Simulation summary

PBE predicts that a Si5C(1 0 0) slab [Imm2] (thickness t = 5.3 Å) has a work function Φ of 5.1 eV.